First-principles data

Compound, Space group, Theory, Remark, ΔEf [eV atom⁻¹]
SnReS3Se, "P3m1, no. 156", PBE+D3(BJ), -, -0.21
Li4AgF5, C2/m, PET-MAD-S 1.6+D3(BJ) (machine-learned potential), -, -2.76
YInN2, P4/nmm, AM05, doubtful: it includes the strain energy of another functional's geometry, -0.95
InSc3O6, "R-3, no. 148", PBE, -, -3.00